[r2SCAN and r2SCAN+rVV10] tetragonal K2MgCl4 [I4/mmm]: static relative permittivity = 8.1
[r2SCAN+rVV10 and r2SCAN] Mg2Cd2TeSe3 [C2]: Fröhlich polaron constant α of conduction electrons = 0.587, binding energy of the electron polaron = 17 meV, effective mass of the electron polaron = 0.19 m_e, Fröhlich α (holes) = 1.23, hole-polaron binding energy Eb = 36 meV, average LO phonon energy = 29 meV
[r2SCAN with spin–orbit coupling] orthorhombic VO2F [Pnma], conduction electrons: peak τ-scaled power factor σS²/τ at 300 K = 8.6 ×10¹⁰ W/(m K² s), peak τ-scaled power factor σS²/τ at 600 K = 13 ×10¹⁰ W/(m K² s), peak τ-scaled power factor σS²/τ at 900 K = 12 ×10¹⁰ W/(m K² s)
[r2SCAN] cubic Zr3SnO8 [P-43m] (remark: without LO-TO splitting): highest-frequency Γ mode without LO–TO splitting = 726 cm⁻¹
[r2SCAN] tetragonal K2Na4Be2O5 [P42/mnm], at 600 K: percentage ratio of third-order to harmonic forces under classical thermal sampling = 27, percent of heat-carrying phonon scattering due to four-phonon processes = 16, percentage contribution of tunneling to thermal conductivity = 34
[r2SCAN+rVV10] orthorhombic BaInP [Pnma] (remark: without LO-TO splitting): highest-frequency Γ mode without LO–TO splitting = 305 cm⁻¹
[r2SCAN] hexagonal Ca3SiO5 [P63mc], at 300 K: κL along a in a single 100 nm grain = 2.8 W/(m·K), intragranular κ_lat along the b axis (grain size 100 nm) = 2.8 W/(m·K), κL along c in a single 100 nm grain = 3.0 W/(m·K)
[r2SCAN] Zn2SnSiAs4 [I-4]: atomic volume = 23.3 Å3/atom
[r2SCAN] monoclinic Ba8In6O17 [C2/m] (remark: has imaginary modes; without LO-TO splitting): highest-frequency Γ mode without LO–TO splitting = 732 cm⁻¹
[r2SCAN with spin–orbit coupling] columbite-type MgV2O6 [Pbcn], electrons (remark: The electrons are so heavy that they may hop rather than move in bands, which the calculation assumes): S (600 K, doping 1e+18 cm⁻³) = -813 μV K⁻¹, S (600 K, doping 1e+19 cm⁻³) = -615 μV K⁻¹, S (600 K, doping 1e+20 cm⁻³) = -417 μV K⁻¹, S (600 K, doping 1e+21 cm⁻³) = -222 μV K⁻¹
[r2SCAN with spin–orbit coupling] rhombohedral MgCdTe2 [R3m], conduction electrons: S (900 K, doping 1e+18 cm⁻³) = -396 μV K⁻¹, S (900 K, doping 1e+19 cm⁻³) = -208 μV K⁻¹, S (900 K, doping 1e+20 cm⁻³) = -79 μV K⁻¹
[r2SCAN] monoclinic Sr2Pd3O8 [C2/m]: highest infrared-active longitudinal optical mode frequency = 655 cm⁻¹